Computed values

r²SCAN ΔSCF on r²SCAN+rVV10 geometries gives a surface Si atom (bonded to 3 N, and to O of the adsorbate; 0.2 Å below the adsorbate-free surface's top heavy atom) beside reacted iPrOH (split into C3H7O (on Si) and H (on N)) on bare β-Si3N4(0001) (coverage 0.67 per nm²) (remark: its lab check passed, but had no case like this; the surface is metastable, as it has a lower form; other products may be lower) a core-level Si 2p3/2 binding energy (from the vacuum level of the adsorbate-free surface, calibrated to one measured line) of 107.25 eV, a core-level Si 2p3/2 binding-energy shift (relative to the substrate's own line) of 0.44 eV, an initial-state part of the Si 2p3/2 shift (relative to the substrate's own line) of 0.18 eV and a final-state (screening) part of the Si 2p3/2 shift (relative to the substrate's own line) of 0.26 eV.